Calculated properties

At the HSE06+D3 level, Cu2GeO4 [I41/a] shows a calculated electronic band gap of 3.55 eV. At the DFT-r2SCAN level, Ru8VSi7 [Pm-3m] shows a theoretical density of 8.79 g/cm3, an energy relative to competing phases of 25 meV atom⁻¹, an atomization energy per atom of 6.11 eV per atom and a DOS at EF of 0.21 per eV per atom. At the r2SCAN+U level, Co2CuLuO4 [P-3m1] shows a calculated electronic band gap of 1.97 eV. According to r2SCAN+rVV10, the (0001) facet of gray arsenic has a work function of 4.45 eV. In experiments on As (R-3m), the work function is 4.72 eV (photoelectric). According to PET-MAD, harmonic, on a structure that the potential relaxed and DFT didn't, WTiInN2 [Amm2] has a lowest zone-center optical phonon frequency (MLIP, imaginary shown as negative) of -12 cm^-1, a ML-potential frequency of the top Gamma-point phonon excluding the LO shift of 705 cm^-1, a MLIP-predicted frequency of the softest cell-doubling mode (negative for an unstable mode) of -95 cm^-1, a largest imaginary phonon frequency from a machine-learning potential (given as negative, 0 if none) of -95 cm^-1 and a phonon ω_max (MLIP) of 748 cm^-1. According to DFT-r2SCAN, SrMgPF [R-3m] has an atomic volume of 20.6 Å³/atom. At the DFT-r2SCAN level, CoGd [P63/mmc] shows a total magnetic moment per atom of 3.30 μB/atom. At the DFT-r2SCAN level, Sn4Pd4Co3ZrSc3 [R3m] shows a theoretical density of 8.18 g/cm3, an energy relative to competing phases of 46 meV atom⁻¹, an atomization energy per atom of 4.75 eV per atom and a DOS at EF of 0.30 per eV per atom. At the r2SCAN+rVV10 level, Y2CoS5 [Pnnm] shows an atomic volume of 18.6 Å³/atom. According to DFT-r2SCAN, ruthenium trioxide [Pm-3m] has an E_f of -0.73 eV per atom. At the r2SCAN+U level, M-type hexaferrite SrFe12O19 shows a bulk modulus K of 183 GPa. According to DFT-r2SCAN, FeZrP [P-62m] has a modulus of rigidity of 100 GPa and a Young's modulus of 251 GPa. According to DFT-r2SCAN, RuCo2O4 [Imm2] has a theoretical density of 6.68 g/cm3, an energy relative to competing phases of 74 meV atom⁻¹ and an atomization energy per atom of 5.05 eV per atom. At the DFT-r2SCAN level, the (101) facet of niobium oxyphosphate [Pnma] shows a surface formation energy of 0.66 J/m2. According to r2SCAN+rVV10, PdFe2S4 [I4/m] has an atomic volume of 20.9 Å³/atom. According to the learned potential PET-MAD, at its own relaxed structure and not DFT's, Ta6Si5 [P-1] has a volume after relaxation with a machine learning potential of 15.97 Å³/atom, a formation energy ΔEf with structures relaxed and evaluated by a machine-learned interatomic potential of -0.482 eV per atom and an energy relative to competing phases from a machine-learning potential at its own optimized geometries of 127 meV atom⁻¹. At the DFT-r2SCAN level, Zn4YGe2 [R-3m] shows a theoretical density of 5.91 g/cm3, an atomization energy per atom of 2.71 eV per atom and a DOS at EF of 0.231 per eV per atom. At the DFT-r2SCAN level, V3BeN4 [P63mc] shows a bulk modulus K of 305 GPa. According to r2SCAN+U, Sc6FeCu5O13 [P-6m2] has an energy gain of the lowest magnetic state found (collinear or noncollinear) over the trial's own order of 20.2 meV per magnetic atom, a frozen-geometry noncollinear (NCL) energy gain of 23.4 meV per magnetic atom, an angle between the nearest non-collinear spins of 120 °, a noncollinear (NCL) energy gain ΔE vs. the lowest collinear (CL) state of 20.2 meV per magnetic atom, a stabilisation energy of non-coplanar magnetic order with respect to the lowest-energy planar or collinear order of 0.0 meV per magnetic atom and an energy of the FM state above the lowest magnetic order (collinear or noncollinear) of 279 meV per magnetic atom. According to r2SCAN+U, MoVO3 [R3c] has an atomic volume of 11.1 Å³/atom. According to DFT-r2SCAN, the (130) facet of Zr7N8 [Cmcm] has a surface formation energy of 1.66 J/m2. At the HSE06 with spin-orbit coupling level, AuAg3Te2 [I4132] shows an offset of the lowest direct bandgap above the fundamental bandgap (HSE06 hybrid functional with spin–orbit interaction) of 0.03 eV and a decrease in the HSE06 bandgap on including SOC of 0.08 eV. At the r2SCAN+rVV10 level, FeSi3P5 [P1] shows an E_f of -0.21 eV per atom. At the DFT-r2SCAN level, aluminum oxide [Cc] shows a theoretical density of 2.69 g/cm3, an energy relative to competing phases of 151 meV atom⁻¹ and an atomization energy per atom of 6.30 eV per atom. Experiment gives Al2O3 (rhombohedral, R-3c) a cohesive energy of 6.38 eV per atom (atomization enthalpy at 298 K, thermochemical cycle). Experiment gives Al2O3 (α (corundum), R-3c) a density of 3.97 g/cm³ (298 K).